Computed values

## Nb₄N₃ (niobium nitride) (No. 139), F at an interstitial site (Fᵢ), a further low-energy site, F surrounded by 6 Nb and 5 N, offset 1.90 Å from the closest undisplaced Nb position
r²SCAN+rVV10 on rescaled r²SCAN geometries results
remark: not checked against measurements; the lowest interstitial has a host atom off its site, which may take a high barrier to reach
relative energy (above r2SCAN's most stable site, which has F next to 6 Nb and 6 N, host N displaced off the lattice sites; without zero-point energy): 0.18 eV